Calculated properties

According to DFT-HSE06, Sr₂Ca₂PBiO (space group No. 107) has a density ρ of 4.609 g/cm3, a ⟨dNN⟩ of 2.736 Å, a length of lattice vector a of 4.686 Å, a c-axis lattice parameter of 16.78 Å and a mean distance d_avg of the 9 nearest atoms from the P site of 3.227 Å.
At the vdW-DF3-opt2 level, GeSb₄Se₇ (space group No. 164) (at 4 GPa) shows a V/N of 24 A^3/atom.
According to DFT-PBEsol, Ti2Co4CuRh (space group P4/mmm) has a magnetic moment per atom of 0.1 μB per atom.
According to HSE06@PBE, Mg2ZnO3 (space group I4/mmm) has a calculated band gap of 4.3 eV.
At the MGGAC level, Xe (space group Im-3m) (remark: doubtful) shows a harmonic average of the effective mass of holes over crystal directions of 2.365 m_0.
According to vdW-DF2, SnSb₄Se₇ (space group No. 164) has a V/N of 32 A^3/atom.
According to DFT-r2SCAN, ZnRu₄Hf₃ (space group No. 166) (+1% biaxial strain in the (0001) plane) has a length of lattice vector a of 4.548 Å, a c-axis lattice parameter of 21.61 Å, a density ρ of 12.94 g/cm3, a ⟨dNN⟩ of 2.653 Å, a distance from ruthenium to the closest atom in its first coordination shell of 2.627 Å and a d_max from Ru to its first coordination shell of 3.196 Å.
According to DFT-r2SCAN, ScHfGa (space group P4/nmm) has an E_form of -0.4 eV/atom.
According to AM05+SOC, Zn₂IrSc₃ (space group No. 123) has a calculated band gap of 0.0 eV.
At the DFT-r2SCAN level, Al₄CuRh₃ (space group No. 47) shows a V/N of 13 A^3/atom.
According to optB86b-vdW, 2H-tantalum disulfide (remark: doubtful: it includes the strain energy of another functional's geometry) has an energy difference ΔE with respect to the P42/mnm phase of -175.3 meV/atom.
According to DFT-PBEsol, TaScN₂O (space group No. 69) has a V/N of 12 A^3/atom.